Calculated properties

non-crystalline In-Zn oxide of metal composition In:Zn = 1:1, O atom (of those within 4 Å) whose 1s level changes most at an O vacancy (charge +2) / LAK with a full core hole on r²SCAN geometries (remark: such values missed their lab check; a learned potential made the glass; some sites aren't minima in HSE06; some sites include a lasting rearrangement of the glass) / center of gravity of the O K-edge absorption between 528 and 548 eV, averaged over the 9 sites with 2 In and 2 Zn nearest neighbors (1 eV broadening, calibrated against the experimental ZnO peak): 538.24 eV / mean O K-edge centroid energy for O bonded to 3 In (4 sites, 528–548 eV window, 1 eV broadening, calibrated against the experimental ZnO peak): 538.17 eV / center of gravity of the O K-edge absorption between 528 and 548 eV, averaged over the 8 sites with 3 In and 1 Zn nearest neighbors (1 eV broadening, calibrated against the experimental ZnO peak): 538.11 eV / center of gravity of the O K-edge absorption between 528 and 548 eV, averaged over the 6 sites with 1 In and 3 Zn nearest neighbors (1 eV broadening, calibrated against the experimental ZnO peak): 538.51 eV / chemical shift of the O K-edge NEXAFS onset from the same atom's defect-free value, mean across 32 sites: -0.24 eV / defect-induced shift of the O K-edge XAS onset for the same atom (lowest of 32 sites): -1.30 eV
amorphous In-Ga oxide (In:Ga = 1:2), hydroxyl's O at interstitial H (charge +1) / r²SCAN with a full core hole (remark: such values missed their lab check; a learned potential made the glass; some sites aren't minima in HSE06; some sites include a lasting rearrangement of the glass) / mean O K-edge centroid energy for O bonded to 2 Ga (7 sites, 528–548 eV window, 1 eV broadening, calibrated against the experimental ZnO peak): 539.70 eV / center of gravity of the O K-edge absorption between 528 and 548 eV, averaged over the 7 sites with 2 In and 1 Ga nearest neighbors (1 eV broadening, calibrated against the experimental ZnO peak): 539.54 eV / center of gravity of the O K-edge absorption between 528 and 548 eV, averaged over the 10 sites with 1 In and 1 Ga nearest neighbors (1 eV broadening, calibrated against the experimental ZnO peak): 539.46 eV / center of gravity of the O K-edge absorption between 528 and 548 eV, averaged over the 4 sites with 1 In and 2 Ga nearest neighbors (1 eV broadening, calibrated against the experimental ZnO peak): 539.71 eV / chemical shift of the O K-edge NEXAFS onset from the same atom's defect-free value, mean across 32 sites: 1.74 eV / defect-induced shift of the O K-edge XAS onset for the same atom (lowest of 32 sites): 0.59 eV